Formula & Space group & Theory & Mean Gd Bader volume [Å3] & Mean Ni Bader volume [Å3] & Mean B Bader volume [Å3] \\
\hline
GdNi4B & P6/mmm & r2SCAN meta-GGA & 15.7 & 12.5 & 7.7 \\